DFT results

We ran HSE06-D3(BJ)//r2SCAN+rVV10 on the reaction F* + Hf(MeCp)2Me(OMe) → OMe* + Hf(MeCp)2MeF (Hf(MeCp)2Me(OMe) = methoxo(methyl)bis(methylcyclopentadienyl)hafnium) on a-HfO₂ with 6.7 F/nm² (surface cell area 1.19 nm²) (remark: not checked against measurements; one patch of a glass that a learned potential made; the slab has a lower form) and found that its adsorbed-product state energy with respect to the isolated reactants is -1.53 eV, its reaction energy between isolated reactants and isolated products is -0.23 eV and its byproduct desorption energy, E_des is 1.30 eV.
When the reaction MoCl5 → MoCl4* + Cl* at a full inhibitor layer of (dimethylamino)dimethyl(3,3,3-trifluoropropyl)silane (bound by SiMe2(C2H4CF3)(NMe2) → SiC6H13NF3* + CH3*; 1.3 per nm²), less one molecule per cell, on clean tungsten (110) surface (surface cell area 1.48 nm²) is calculated with rev-vdW-DF2//r2SCAN+rVV10 (remark: not checked against measurements; other bonds change too), the adsorbed-product state energy with respect to the isolated reactants is -7.74 eV.
When the reaction C2H3O2* + H2O → AcOH + OH* at a full inhibitor layer of acetic acid (bound by AcOH + OH* → C2H3O2* + H2O; 3.8 per nm²) on disordered RuO2 layer on Ru(0001), with 3.8 OH per nm² (a model of ruthenium's native oxide) (1.57 nm² cell) is calculated with r2SCAN+rVV10 (remark: this method missed its lab check on layers' densities and losses; a structure isn't fully relaxed; its electronic state is in doubt; one patch of a glass that a learned potential made; other bonds change too), the adsorbed-product state energy with respect to the isolated reactants is -0.15 eV and the byproduct desorption energy, E_des is 1.11 eV.
We ran rev-vdW-DF2//r2SCAN+rVV10 on the reaction Ru(C6H6)(chd) → Ru(C6H6)* + chd (Ru(C6H6)(chd) = (benzene)(1,3-cyclohexadiene)ruthenium) on O-terminated TiN(111) with 1 ML O on the sites of the next N layer and H on 1/3 of the O atoms (surface cell area 0.93 nm²) (remark: not checked against measurements) and found that its reaction energy between isolated reactants and isolated products is 1.48 eV.
We ran HSE06-D3(BJ)//r2SCAN+rVV10 on the reaction O-H* + Hf(NEtMe)4 → O-Hf(NEtMe)3* + HNEtMe (Hf(NEtMe)4 = tetrakis(ethylmethylamido)hafnium) on hydroxylated wurtzite ZnO(0001), with 5.6 bridging OH per nm² (1.08 nm² cell) (remark: not checked against measurements; other bonds change too; the polar slab has an unscreened field) and found that its adsorbed-product state energy with respect to the isolated reactants is -3.50 eV, its reaction energy between isolated reactants and isolated products is -2.99 eV and its byproduct desorption energy, E_des is 0.51 eV.
We ran r2SCAN+rVV10 on the reaction [C3H4F3S]* + HfCl4 → Cl* + [C3H4F3S]HfCl3 at a full inhibitor layer of CF3C2H4SH (bound by CF3C2H4SH → C3H4SF3* + ½ H2; 5.7 per nm²) on clean ruthenium (0001) surface (surface cell area 1.57 nm²) (remark: not checked against measurements) and found that its reaction energy between isolated reactants and isolated products is 0.87 eV.
We ran rev-vdW-DF2//r2SCAN+rVV10 on the reaction Ru(tmm)(CO)3 → Ru(CO)3* + tmm* (Ru(tmm)(CO)3 = tricarbonyl(trimethylenemethane)ruthenium) on bare Cu(111) (0.88 nm² cell) (remark: not checked against measurements) and found that its adsorbed-product state energy with respect to the isolated reactants is -0.92 eV.
We ran optB88-vdW//r2SCAN+rVV10 on the reaction O-H* + SiMe2(NMe2)2 → O-SiMe2(NMe2)* + HNMe2 (SiMe2(NMe2)2 = bis(dimethylamino)dimethylsilane) on native oxide of Co metal (wurtzite CoO(0001) model, 5.7 bridging OH groups per nm²) (surface cell area 1.40 nm²) (remark: not checked against measurements; this method nearly closes the oxide's gap) and found that its adsorbed-product state energy with respect to the isolated reactants is -1.70 eV, its reaction energy between isolated reactants and isolated products is -1.21 eV and its byproduct desorption energy, E_des is 0.49 eV.
When the reaction [C2H3O2]* + HfCl4 → Cl* + [C2H3O2]HfCl3* at a full inhibitor layer of acetic acid (bound by AcOH → C2H3O2* + ½ H2; 5.2 per nm²) on bare cubic-phase TaN(100) with a distortion (surface cell area 1.54 nm²) is calculated with optB88-vdW//r2SCAN+rVV10 (remark: not checked against measurements; in the adsorbed product the ligand only bridges to the surface; the ideal slab's distortion is peculiar to this cell), the adsorbed-product state energy with respect to the isolated reactants is -0.93 eV.
We ran HSE06-D3(BJ)//r2SCAN+rVV10 on the reaction N-H* + Ru(EtCp)2 → N-Ru(EtCp)* + EtCpH (Ru(EtCp)2 = bis(ethylcyclopentadienyl)ruthenium) at a full inhibitor layer of 1,2-ethanedithiol (bound by ethanedithiol + NH2* → C2H5S2* + NH3; 3.4 per nm²) on amorphous Si₃N₄ surface with 4.3 NH₂ nm⁻² and 4.3 NH nm⁻² (surface cell area 1.16 nm²) (remark: not checked against measurements; its edge-sharing tetrahedra may be unusually reactive; one patch of a glass that a learned potential made; the reference layer relaxed to a lower form; the slab has a lower form) and found that its adsorbed-product state energy with respect to the isolated reactants is 2.20 eV.
When the reaction N-H* + MoO2Cl2 → N-MoOCl2(OH)* on Si(100)-(2×1), with one NH2 and one H on each dimer, and every NH2 on the same side of the row (1.18 nm² cell) is calculated with optB88-vdW//r2SCAN+rVV10 (remark: not checked against measurements; other bonds change too), the adsorbed-product state energy with respect to the isolated reactants is -1.56 eV.
We ran r2SCAN+rVV10 on the reaction MoCl5 → MoCl4* + Cl* at a full inhibitor layer of (dimethylamino)trimethylsilane (bound by SiMe3(NMe2) → SiC5H14N* + H*; 2.7 per nm²), less one molecule per cell, on unpassivated (111)-oriented CoSi₂ with a terminal Si-Co-Si trilayer (surface cell area 1.10 nm²) (remark: not checked against measurements) and found that its adsorbed-product state energy with respect to the isolated reactants is -2.98 eV.